monoclinic SiGe (C2) / HSE06 hybrid DFT / shortest distance between two atoms other than H: 2.357 Å